Calculated properties

| Formula | System | Theory | Remark | Result |
|---|---|---|---|---|
| OH-terminated α-quartz SiO2(0001) (geminal silanols, 9.7 OH/nm²) | etch step (*O)SiF3 + NH3(g) → *OH + SiF3(NH2)(g) (NH3 breaking the last Si-O back bond; once the site has reacted with 1 HF), 1.44 nm² surface cell | HSE06-D3(BJ)//r2SCAN+rVV10 with a CCSD(T) cluster correction | not checked against measurements | pre-reaction adsorption energy (negative = favorable) -0.76 eV; ΔE_rxn with reactants and products at infinite separation 0.88 eV; E(adsorbed products) − E(separated reactants) 0.07 eV |
| H-Si(111) surface with each top Si atom singly terminated | etch step (*Si)GeHF2 + HCl(g) → *SiH + GeHClF2(g) (HCl breaking the last Ge-Si back bond), 1.15 nm² surface cell | RPBE//r2SCAN+rVV10 | not checked against measurements | pre-reaction adsorption energy (negative = favorable) -0.03 eV; ΔE_rxn with reactants and products at infinite separation -0.36 eV; E(adsorbed products) − E(separated reactants) -0.22 eV; desorption energy E_des of the volatile product -0.15 eV |